DFT results

Crystal; Symmetry; System; Method; Result
Ag2CoCu; P4/mmm, No. 123; on the lattice of CoPt2Cu; rSCAN; computed band-gap energy 0.00 eV
CaCo3Ge3O12Si; R-3, No. 148; -; PET-OMat-S (machine-learned potential); atomic volume 9.6 Å3/atom
ZnAlSbSe; R3m; -; HLE17; computed band-gap energy 0.90 eV
AuO8P3; C2/m, No. 12; -; HSE06; E_f -1.85 eV/atom